First-principles data

Q: What does r²SCAN give for BiInTa2O8 (space group P-1)?
A: The ρ<sub>calc</sub> is 8.83 g/cm3, the energy relative to competing phases is 29 meV/atom and the cohesive energy (E<sub>coh</sub>) is 6.11 eV/atom.

Task: estimate the r²SCAN result for Hf4ZrN4 (space group I4/m).
Answer: ρ<sub>calc</sub> 12.26 g/cm3, energy relative to competing phases 42 meV/atom, cohesive energy (E<sub>coh</sub>) 7.36 eV/atom and density of states at the Fermi level 0.41 per eV per atom

Task: estimate the r²SCAN result for orthorhombic silver indium sulfide.
Answer: ρ<sub>calc</sub> 4.83 g/cm3, energy relative to competing phases -31 meV/atom and cohesive energy (E<sub>coh</sub>) 3.37 eV/atom
In the lab, AgInS2 (chalcopyrite, I-42d) shows a density of 5 g/cm³ (low-temperature form).

Task: estimate the r²SCAN result for YGa<sub>3</sub> (space group P6<sub>3</sub>/mmc).
Answer: ρ<sub>calc</sub> 6.45 g/cm3, energy relative to competing phases 8 meV/atom, cohesive energy (E<sub>coh</sub>) 3.74 eV/atom and density of states at the Fermi level 0.25 per eV per atom

Q: What does r²SCAN give for Hg3SeS2 (space group Imm2)?
A: The ρ<sub>calc</sub> is 7.59 g/cm3, the energy relative to competing phases is 25 meV/atom, the cohesive energy (E<sub>coh</sub>) is 1.86 eV/atom and the density of states at the Fermi level is 0.00 per eV per atom.

Q: What does r2SCAN+rVV10 give for Cu2InAlTe4 (space group I-4)?
A: The ρ<sub>calc</sub> is 5.69 g/cm3, the energy relative to competing phases is 2 meV/atom and the cohesive energy (E<sub>coh</sub>) is 3.43 eV/atom.

Task: estimate the r²SCAN result for LiCu<sub>2</sub>O<sub>2</sub> (space group Pnma).
Answer: ρ<sub>calc</sub> 5.51 g/cm3, energy relative to competing phases -15 meV/atom and cohesive energy (E<sub>coh</sub>) 4.11 eV/atom

Task: estimate the r²SCAN result for Ca<sub>5</sub>Ge<sub>3</sub> (space group I4/mcm).
Answer: ρ<sub>calc</sub> 3.17 g/cm3, energy relative to competing phases 1 meV/atom, cohesive energy (E<sub>coh</sub>) 3.49 eV/atom and density of states at the Fermi level 0.20 per eV per atom
As measured, it has a density of 3.16 g/cm³ (Cr5B3 type, single crystal, X-ray density).

Q: What does r²SCAN give for Zr<sub>3</sub>O<sub>3</sub>N<sub>2</sub> (space group Cmcm)?
A: The ρ<sub>calc</sub> is 5.06 g/cm3, the energy relative to competing phases is 7 meV/atom and the cohesive energy (E<sub>coh</sub>) is 7.30 eV/atom.

Q: What does r²SCAN give for Ta2MnAl3 (space group R-3m)?
A: The ρ<sub>calc</sub> is 9.05 g/cm3, the energy relative to competing phases is -38 meV/atom, the cohesive energy (E<sub>coh</sub>) is 5.35 eV/atom and the density of states at the Fermi level is 0.50 per eV per atom.

Task: estimate the r²SCAN result for ThBe<sub>13</sub> (space group Fm-3c).
Answer: ρ<sub>calc</sub> 4.17 g/cm3, energy relative to competing phases -118 meV/atom, cohesive energy (E<sub>coh</sub>) 4.12 eV/atom and density of states at the Fermi level 0.17 per eV per atom
When ThBe13 (Fm-3c) is measured, the density is 4.1 g/cm³.

Task: estimate the r2SCAN+rVV10 result for Hf5Al2C3 (space group R-3m).
Answer: ρ<sub>calc</sub> 10.41 g/cm3, energy relative to competing phases 13 meV/atom, cohesive energy (E<sub>coh</sub>) 7.30 eV/atom and density of states at the Fermi level 0.24 per eV per atom

Task: estimate the r²SCAN result for distrontium rhodate (space group I4/mmm).
Answer: ρ<sub>calc</sub> 5.93 g/cm3, energy relative to competing phases 13 meV/atom and density of states at the Fermi level 0.30 per eV per atom

Q: What does r²SCAN give for K2CuNbSe4 (space group Fddd)?
A: The ρ<sub>calc</sub> is 3.87 g/cm3, the energy relative to competing phases is -4 meV/atom and the cohesive energy (E<sub>coh</sub>) is 3.88 eV/atom.

Q: What does r2SCAN+rVV10 give for CuIn5S8 (space group F-43m)?
A: The ρ<sub>calc</sub> is 4.87 g/cm3, the energy relative to competing phases is -15 meV/atom and the cohesive energy (E<sub>coh</sub>) is 3.75 eV/atom.
In experiments on Cu0.5In2.5S4 (alloy, spinel, Fd-3m), the density is 4.85 g/cm³ (X-ray density).

Task: estimate the r²SCAN result for alpha-Bi2O2(SeO3) (space group Aem2).
Answer: ρ<sub>calc</sub> 7.40 g/cm3, energy relative to competing phases -52 meV/atom and cohesive energy (E<sub>coh</sub>) 3.86 eV/atom